DFT results

Be2Ge2AsP3 in C2, interstitial hydrogen / hybrid DFT (HSE06) / (+1/-1) CTL above the VBM 1.14 eV / (+1/-1) CTL below the CBM 0.34 eV
La2SiO4Se in Pbcm, substitutional magnesium on the lanthanum site, Wyckoff 4d, x = 0.38, y = 0.54, z = 0.25 / r2SCAN with HSE06 band edges (remark: further charges may be stable) / (0/-1) CTL above the VBM 0.80 eV / (0/-1) CTL below the CBM 2.95 eV
Nb2P4O15 in P21, O vacancy, site 2a at 0.48 0.77 0.72 / DD-RSH-CAM (remark: further charges may be stable) / (+2/+1) CTL above the VBM 4.40 eV / (+2/+1) CTL below the CBM 3.50 eV / (+1/0) CTL above the VBM 6.44 eV / (+1/0) CTL below the CBM 1.45 eV
Cu2ZnIn2S5 in Cm, S vacancy, site 2a at 0.5 0 0.77 / r2SCAN with HSE06 band edges (remark: further charges may be stable) / (+2/0) CTL above the VBM 0.09 eV / (+2/0) CTL below the CBM 1.06 eV
ZrPO4F in C2/c, antisite oxygen on the fluorine sublattice / hybrid DFT (HSE06) (remark: further charges may be stable) / (0/-1) CTL above the VBM 0.67 eV / (0/-1) CTL below the CBM 5.46 eV
GeAsSe in C2/m, selenium vacancy / r2SCAN+rVV10 with HSE06 band edges / (0/-1) CTL above the VBM 0.98 eV / (0/-1) CTL below the CBM 0.10 eV
Zn2TeS in Cm, S on Zn's site, site 2a at 0.23 0 0.75 / r2SCAN with HSE06 band edges / (+1/0) CTL above the VBM 0.22 eV / (+1/0) CTL below the CBM 1.88 eV / (0/-1) CTL above the VBM 1.12 eV / (0/-1) CTL below the CBM 0.98 eV / (-1/-2) CTL above the VBM 1.14 eV / (-1/-2) CTL below the CBM 0.97 eV
Sn2HgMgAs4 in I-4, substitutional carbon on the arsenic site / r2SCAN+rVV10 with HSE06 band edges / (0/-1) CTL above the VBM 0.01 eV / (0/-1) CTL below the CBM 0.44 eV